DFT results

Task: estimate the r2SCAN meta-GGA result for the sodium tin chloride NaSnCl₃ in R3m.
Answer: density ρ 2.48 g/cm^3, ΔE vs. competing phases 27 meV atom⁻¹ and cohesive energy 3.15 eV/atom

As measured, Ni3Sb4O6F6 (I-43m) has a density of 5.501 g/cm³ (cubic, X-ray density).
Task: estimate the r2SCAN meta-GGA result for Ni3Sb4O6F6 in I-43m.
Answer: density ρ 5.48 g/cm^3, ΔE vs. competing phases -29 meV atom⁻¹ and cohesive energy 4.28 eV/atom